DFT results

[LAK] Ga3AsSb2 (P3m1), neutral Ga interstitial, 24-atom cell, from the pure elements (remark: doubtful: it includes the strain energy of another functional's geometry): defect formation energy = 2.90 eV
[LDA] orthorhombic nickel monosilicide(100) surface (Pnma, #62), d_slab = 10.1 Å: mean distance to the nearest neighbour = 2.247 Å, distance between the film's outermost nuclei = 9.157 Å, shortest distance between two atoms = 2.211 Å
[PBE] CuAlHf2O6 (R3) (remark: doubtful): hole mass (harmonic mean over directions) = 4.356 m_e
[AM05+U] HfMoWTiO8 (Pmmm): density of states within about 0.4 eV of the Fermi level = 0.305 states/eV per atom, spin polarisation near the Fermi level = 40.50 %, largest spin moment on one atom = 2.157 μB
[PET-OMat-S (machine-learned potential)] Ag2ClBr (R-3m), Pb substituting for Ag, 1 in 14: substitution energy = -0.37 eV
[PW91] Sr2PbMgNb2O9 (P-3m1, #164) (remark: doubtful): hole mass (harmonic mean over directions) = 1.453 m_e
[PBEsol] Zr3Si2, (100)-oriented slab, approximately 11 Å thick, with As on the outermost Si sites: work function = 3.76 eV
[PBE] c-silicon, substitutional aluminum, 6.25% Al doping: calculated widest gap near the Fermi level = 0.375 eV, calculated gap between filled and empty levels = 0.000 eV; vs experimental value: undoped Si (Fd-3m): band gap 1.11 eV (indirect)
[PBE] InGa2Al3Te6, zinc substituting for gallium in a sheet, on 1 of 6 sublattice sites: lattice constant a = 7.248 Å, height between the outermost atoms = 5.161 Å, mean distance from the doped site to its 4 nearest neighbours = 2.621 Å, change in area per atom = 0.852 %
[MS2] WMoIrCo5 (Amm2, #38): net moment = 0.51 μB/atom
[PBEsol] Sn2GeS2Se4, nanosheet (remark: doubtful): electron affinity = 5.39 eV
[PBE] Fe2PtPd (Pmmm, #47): density of states within about 0.2 eV of the Fermi level = 0.682 states/eV per atom, mean Fermi velocity = 4.268 10⁵ m/s, spin polarisation near the Fermi level = -50.42 %, largest spin moment on one atom = 2.993 μB